Computed values

Q: What does AM05 give for the (010) surface of Pd4CuSn [C2/m] (4.3 Å film)?
A: The work function Φ is 4.51 eV.

Task: estimate the DFT-HSE06 result for Ga_Al in Y3AlN [Pm-3m] (substitution level 1/7).
Answer: density of states N(E) averaged over approximately EF ± 0.4 eV 0.343 states/eV per atom

Q: What does DFT-r2SCAN give for Mo substituting for Al (next to 8 Al and 4 Ti) in TiAl2 [I41/amd] (1 in 16)?
A: The density of states N(E) averaged over approximately EF ± 0.4 eV is 0.464 states/eV per atom.

Task: estimate the DFT-r2SCAN result for AuAsTe [C2/m].
Answer: density of states N(E) averaged over approximately EF ± 0.2 eV 0.281 states/eV per atom

Task: estimate the HISS result for a film with its surfaces parallel to the (010) planes of MgOsO4 (t_film ≈ 13 Å, surface ∥ parent {110}_tet, S replacing the outermost O) (remark: doubtful: this k-mesh is coarse for a metal).
Answer: work function Φ 6.32 eV

Q: What does r2SCAN+rVV10 give for the (001) facet of IrNi2 [I4/mmm] (10.3 Å slab)?
A: The density of states N(E) averaged over approximately EF ± 0.2 eV is 1.588 states/eV per atom.

Q: What does MS-PBEl give for S_N in Sr6AuN [C2/m] (substitution level 1/4)?
A: The density of states N(E) averaged over approximately EF ± 0.4 eV is 0.771 states/eV per atom.

Q: What does DFT-PBEsol give for the (110) facet of eta-manganese(II) nitride (7.9 Å slab) (remark: not the ground state)?
A: The density of states N(E) averaged over approximately EF ± 0.2 eV is 0.802 states/eV per atom, the spin polarization around the Fermi energy is -3.18 % and the max. atomic spin moment ms is 2.180 μB.

Q: What does DFT-HSE06 give for a (10-10) film of CoPt (about 9 Å thick, with Ni for the outermost Pt)?
A: The net magnetic moment μ is 1.27 μB/atom.

Task: estimate the r2SCAN+D3(BJ) result for SrCaAs2P4 [P1] (remark: doubtful: it includes the strain energy of another functional's geometry).
Answer: alloy formation enthalpy from the P-1 parent compounds CaAsP2 and SrAsP2 7.339 meV per atom

Task: estimate the DFT-PBEsol result for the (110) surface of HfIrCoIn [F-43m] (6.7 Å film) (remark: doubtful: the cells may be in different spin or electronic states, so their differences needn't come from the stated change).
Answer: spin polarization around the Fermi energy -4.04 %

Q: What does DFT (LDA) give for Zr2WTiTe8 [C2/m] (remark: doubtful: it includes the strain energy of another functional's geometry)?
A: The formation energy per atom is -0.53 eV per atom.